Computed values

1. MnFePtNi (P4mm), (1 1 0)-oriented surface, 7.6 Å thick layer: DFT-r2SCAN WF 4.64 eV
2. rutile MoO2, (0 0 1)-oriented surface, 8.0 Å thick layer: DFT-PBEsol WF 4.12 eV; vs experimental value: MoO2 (P21/c): work function = 5.9 eV (photoemission spectroscopy)
3. WP2 (C2/m), (100) surface, 3.7 Å film: DFT-PBEsol WF 4.72 eV
4. MnP-type NiSi (Pnma), (0 0 1)-oriented surface, 11.3 Å thick layer: DFT-PBEsol WF 4.54 eV; vs experimental value: NiSi (Pnma): work function = 4.7 eV
5. rhombohedral Bi (R-3m), (0001) surface, 7.7 Å film: DFT-PBE WF 4.17 eV; vs experimental value: Bi (R-3m): work function = 4.22 eV (relatively uncertain, photoemission)
6. GaSe, arsenic at the selenium position (As_Se) in a sheet, As doping level: 25%: DFT-PBE (remark: doubtful) WF 5.19 eV
7. CuAuSn (I4/mmm), (100) surface, 8.1 Å film: DFT-r2SCAN WF 4.40 eV
8. RuIr (P-3m1), (10-10)-oriented surface, 9.4 Å thick layer: DFT-PBE WF 5.15 eV
9. ordered Mg0.5Zn0.5O (Cmmm), (1 0 0)-oriented surface, 11.8 Å thick layer: DFT-PBE WF 5.91 eV
10. HfSTe (P3m1), two-dimensional (2D) nanosheet, 5 monolayers: LDA+SOC (remark: doubtful) WF 5.07 eV
11. Nb2WCN2 (P3m1), (11-20)-oriented surface, 8.8 Å thick layer: DFT-PBE WF 4.23 eV
12. rock-salt ThN (Fm-3m), (001) surface, 7.7 Å film: r2SCAN+rVV10 WF 2.48 eV; vs experimental value: ThN (Fm-3m): work function = 3.1 eV